DFT results

Calculations on the TS3 structure on the In–Sb cleavage pathway of InCl2(H2O)-SbH2 (a molecular model of InSb) reacting with HBr in water (3 further explicit waters, etchant at 1 mol/L, its parts already together, a path on which the metal first binds the new group; at this point: In-Sb breaks) with B3LYP-D4/C-PCM yield a d(In–Sb) for the bond to the leaving group of 3.675 Å and an absolute value of the imaginary frequency of 48 cm-1.